Computed values

crystal; system; theory; remark; result
dicobalt hexacarbonyl tert-butylacetylene adsorbed on chlorinated monoclinic HfO2(-111), with 2.3 terminal Cl and 6.9 bridging Cl per nm²; coverage 0.76 per nm², intact; r2SCAN+rVV10; -; "deformation energy of the surface 0.00 eV; deformation energy of the adsorbate 0.02 eV; interaction energy of the deformed adsorbate and surface -0.79 eV; nonlocal dispersion term of the adsorption energy -0.64 eV"
SiF₄ adsorbate on non-crystalline Al₂O₃ with an areal density of 7.2 OH groups per nm²; molecular adsorption, coverage 0.90 nm⁻²; r2SCAN+rVV10; "one small patch, and a learned potential made the glass; the surface is metastable, as it has a lower form; a bond of the surface opens"; "deformation energy of the surface 0.64 eV; deformation energy of the adsorbate 2.79 eV; interaction energy of the deformed adsorbate and surface -4.65 eV; nonlocal dispersion term of the adsorption energy -0.32 eV; zero-point energy change on adsorption 0.03 eV; highest harmonic wavenumber of the adsorbate 926 cm-1"